| Formula | Space group | Method | Remark | PtPdNi2Ge4–PtPdNi2Si4 mixing energy (Pm endmembers as reference) [meV per atom] |
|---|---|---|---|---|
| PtPdNi2Si2Ge2 | Pm | LAK | doubtful: it includes the strain energy of another functional's geometry | 13.91 |